MACE-MPA-0 (machine-learned potential) run on RuAl5 (P-62m) finished: polycrystalline shear modulus in the Voigt-Reuss-Hill approximation = 57.43 GPa, VRH-averaged elastic modulus E = 150.3 GPa, stiffness matrix element C11 = 238.4 GPa, stiffness matrix element C12 = 91.18 GPa, stiffness matrix element C13 = 84.15 GPa, stiffness matrix element C33 = 191.5 GPa